Calculated properties

| Compound | Space group | System | Functional | Remark | Result |
|---|---|---|---|---|---|
| Si0.5Ge0.5(100)-(2×1), with one H on each dimer atom | - | reaction Si-H* + BCl3 → Si-Cl* + BHCl2, 1.22 nm² cell, gas at 10 Pa | transition-state theory on ωB97M-V//r2SCAN+rVV10 | r2SCAN+rVV10 missed its lab check on sticking probabilities; one random arrangement of the alloy; with estimated vibrations | lg(r$_{net}$ / s⁻¹) per site, competing pathways excluded, T = 150 °C -4.8; lg(r$_{net}$ / s⁻¹) per site, competing pathways excluded, T = 250 °C -3.8; lg(r$_{net}$ / s⁻¹) per site, competing pathways excluded, T = 350 °C -3.1; lg(r$_{net}$ / s⁻¹) per site, competing pathways excluded, T = 450 °C -2.6 |
| amorphous 3:1:1 indium-gallium-zinc oxide | - | Zn atom (bonded to 5 O; 3.04 Å from the defect) at an O vacancy (charge +2; the missing O was bonded to 2 In and 2 Zn; nearest metals In at 2.2 Å, In at 2.3 Å, Zn at 2.4 Å, Zn at 2.8 Å and Zn at 3.0 Å) | r2SCAN | such values missed their lab check; a learned potential made the glass | ⁶⁷Zn quadrupolar coupling constant C_Q -23.6 MHz; η$_Q$ 0.78 |
| α-Al$_2$O$_3$ | #167 | point defect $\mathrm{O_{i}}$, charge +1, spin 1/2, about C1 symmetry, nucleus: O with 4 Al at 1.87 to 2.03 Å, 3.47 Å from the atom with the most spin | r2SCAN on HSE06 geometries | in a test radical the isotropic part was over 25% off the all-electron value | isotropic part of the ¹⁷O hyperfine tensor -7.46 MHz; oxygen-17 anisotropic hyperfine constant b, defined by A∥ = a + 2b -4.41 MHz |
| TiCl adsorbed on an aluminum-terminated γ-TiAl(110) slab | - | - | optB88-vdW//rev-vdW-DF2 | the same calculation in rev-vdW-DF2 missed its lab check | energy of formation from Ti(s), HCl(g) and H$_2$(g) -1.74 eV |
| gas-phase ion-pair formation e⁻ + Ge(NHMe)4 → Ge(NHMe)3⁻ + NHMe⁺ (rearranged) + e⁻ | - | - | B2GP-PLYP-D3(BJ)//ωB97X-D3(BJ) | not checked against measurements | thermochemical threshold E$_{th}$(0 K) 7.84 eV |
| the transition state of the gas-phase oxidative addition IrH(CO)3 + H2O → IrH2(OH)(CO)3 | - | singlet path | ωB97X-D3(BJ) | - | imaginary-mode wavenumber (magnitude) 1401 1/cm; total Hirshfeld charge of the reactant 1 fragment 0.10 e |
| amorphous InGaZnO$_4$ | - | Zn atom (neighbours O at 1.92, 1.96 and 2.01 Å; H at 1.74 Å; nearest metal In at 3.09 Å; 1.74 Å from the defect) at an O vacancy holding one H (charge +1; as H on metal; the missing O was bonded to 3 In and 1 Zn; nearest metals Zn at 1.9 Å, In at 2.0 Å, In at 2.4 Å, In at 2.4 Å and Ga at 3.5 Å) | r2SCAN ΔSCF | not checked against measurements; a learned potential made the glass; without the cell's charged background, about 0.2 eV higher per unit of positive charge | zinc 2p core-level binding energy minus its mean value in the film without defects 1.11 eV |
| oxidative addition RhCl(CO)(g) + H$_2$O(g) → RhH(OH)Cl(CO)(g) | - | - | transition-state theory with Eckart tunneling on r2SCAN-D4//ωB97X-D3(BJ) | the same calculation in ωB97M-V missed its lab check on rates; needs a change of spin, so may be far slower; may be far slower at low pressure | log₁₀ k$_∞$ at 100 °C (singlet PES, k$_∞$ in cm³ molec⁻¹ s⁻¹) -13.2; log₁₀ k$_∞$ at 200 °C (singlet PES, k$_∞$ in cm³ molec⁻¹ s⁻¹) -13.1; log₁₀ k$_∞$ at 300 °C (singlet PES, k$_∞$ in cm³ molec⁻¹ s⁻¹) -12.9; log₁₀ k$_∞$ at 400 °C (singlet PES, k$_∞$ in cm³ molec⁻¹ s⁻¹) -12.8 |
| unsupported (010) nanosheet comprising 6 cationic layers of orthorhombic Pbcn-Hf$_{0.5}$Zr$_{0.5}$O$_2$ | - | indexed using lattice parameters 4.9, 5.7 and 5.2 Å, alternating planes of hafnium and zirconium, uptake of 2 H$_2$O per 26 Å² cell on each face | r2SCAN+rVV10 | not checked against measurements | bulk energy of the parent phase with respect to monoclinic P21/c bulk 131.9 meV per cation |
| bare TiN(100) | - | tricarbonyl(trimethylenemethane)ruthenium adsorbed on a full inhibitor layer of acetic acid (bound by AcOH → C2H3O2* + ½ H2; 5.6 per nm²), less one molecule per cell,, 1.78 nm² cell | transition-state theory on r2SCAN+rVV10 | not checked against measurements; with estimated vibrations | activation energy of non-dissociative desorption at 250 °C (Arrhenius) 1.05 eV; log10 of the pre-exponential factor for molecular desorption in s⁻¹ at 250 °C 17.5; log10[k$_{des}$,mol (s⁻¹)] at 150 °C 4.9; log10[k$_{des}$,mol (s⁻¹)] at 250 °C 7.3; log10[k$_{des}$,mol (s⁻¹)] at 350 °C 9.0 |
| γ-InSe | R3m | Ge on Se's site, on the 3a site with 3 In neighbours at a mean 2.65 Å, with the pure elements as reservoirs | rev-vdW-DF2 with HSE06 band edges | not checked against measurements | formation energy (E$_F$ = E$_g$/2) 2.59 eV; stable charge state q at midgap E$_F$ -1 e |
| gaseous HNO⁺ | - | doublet, cation of: nitroxyl | ωB97X-D3(BJ) | - | harmonic frequency 1 of 3 (lowest to highest) 1086 1/cm; harmonic frequency 2 of 3 (lowest to highest) 2119 1/cm; harmonic frequency 3 of 3 (lowest to highest) 2849 1/cm |